Simulation summary

pristine (10$\bar{1}$0) face of AlN, ordered monolayer of the sulfonic acid C8H18O3S (R-SO3H → RSO3* + H*, R = octyl, H* on a surface anion)
functional: rev-vdW-DF2
remark: this kind of calculation missed its lab check
packing density with the lowest energy per molecule (out of 2.59, 3.24 and 4.32): 3.24 molecules/nm²

bare RuO2(110), ordered monolayer of the sulfonic acid C4H10O3S (R-SO3H → RSO3* + H*, R = butyl, H* on a surface anion)
functional: optB88-vdW on rev-vdW-DF2 geometries
remark: this kind of calculation missed its lab check; r2SCAN+rVV10's magnetism here may be an artefact; at one density or more, not every molecule is bonded to the surface; at one density or more, without spin, though the layer may be magnetic
packing density with the lowest energy per molecule (out of 2.55, 3.4 and 5.1): 2.55 molecules/nm²

clean niobium (110) surface, ordered monolayer of the amine C4H11N (R-NH2 → RNH2*, R = butyl)
functional: r²SCAN+rVV10 on rev-vdW-DF2 geometries
remark: this kind of calculation missed its lab check
packing density with the lowest energy per molecule (out of 3.72, 4.34 and 5.21): 3.72 molecules/nm²

pristine (10$\bar{1}$0) face of GaN, ordered monolayer of the carboxylic acid C11H5F17O2 (R-COOH → RCOO* + H*, R = 1H,1H,2H,2H-perfluorodecyl, H* on a surface anion)
functional: optB88-vdW on rev-vdW-DF2 geometries
remark: this kind of calculation missed its lab check
packing density with the lowest energy per molecule (out of 2.03, 2.43 and 3.04): 3.04 molecules/nm²

bare Cu(111), ordered monolayer of the carboxylic acid C8H8O2 (R-COOH → RCOO* + ½ H2, R = benzyl)
functional: optB88-vdW on rev-vdW-DF2 geometries
remark: this kind of calculation missed its lab check
packing density with the lowest energy per molecule (out of 3.64, 4.55 and 5.21): 4.55 molecules/nm²

bare Au(111), ordered monolayer of the phosphonic acid C11H25O3P (R-PO(OH)2 → RPO3H* + ½ H2, R = undecyl)
functional: rev-vdW-DF2
remark: this kind of calculation missed its lab check; without the herringbone reconstruction
packing density with the lowest energy per molecule (out of 3.43, 3.92 and 4.58): 4.58 molecules/nm²

bare Ir(111), ordered monolayer of the sulfonic acid C8H18O3S (R-SO3H → RSO3* + ½ H2, R = octyl)
functional: rev-vdW-DF2
remark: this kind of calculation missed its lab check
packing density with the lowest energy per molecule (out of 3.93, 4.49 and 5.24): 3.93 molecules/nm²

clean platinum (111) surface, ordered monolayer of the sulfonic acid C12H26O3S (R-SO3H → RSO3* + ½ H2, R = dodecyl)
functional: rev-vdW-DF2
remark: this kind of calculation missed its lab check; at one density or more, includes a rearrangement of the surface
packing density with the lowest energy per molecule (out of 3.75, 4.28 and 5): 3.75 molecules/nm²

bare tetragonal SrTiO3(001), TiO2-ended, ordered monolayer of the phosphonic acid C18H39O3P (R-PO(OH)2 → RPO3H* + H*, R = octadecyl, H* on a surface anion)
functional: optB88-vdW on rev-vdW-DF2 geometries
remark: this kind of calculation missed its lab check
packing density with the lowest energy per molecule (out of 2.2, 3.3 and 4.95): 3.30 molecules/nm²

pristine (110) face of RuAl, ordered monolayer of the alcohol C12H26O (R-OH → RO* + ½ H2, R = dodecyl)
functional: BEEF-vdW on rev-vdW-DF2 geometries
remark: this kind of calculation missed its lab check; r2SCAN+rVV10's magnetism here may be an artefact
packing density with the lowest energy per molecule (out of 3.19, 3.99 and 5.32): 3.99 molecules/nm²

bare TiN(100), ordered monolayer of the alcohol C4H10O (R-OH → RO* + ½ H2, R = butyl)
functional: r²SCAN+rVV10 on rev-vdW-DF2 geometries
remark: this kind of calculation missed its lab check
packing density with the lowest energy per molecule (out of 3.2, 3.74 and 4.48): 3.20 molecules/nm²

clean nickel (111) surface, ordered monolayer of the carboxylic acid C7H5F9O2 (R-COOH → RCOO* + ½ H2, R = 1H,1H,2H,2H-perfluorohexyl)
functional: optB88-vdW on rev-vdW-DF2 geometries
remark: this kind of calculation missed its lab check
packing density with the lowest energy per molecule (out of 2.4, 2.75 and 3.21): 2.40 molecules/nm²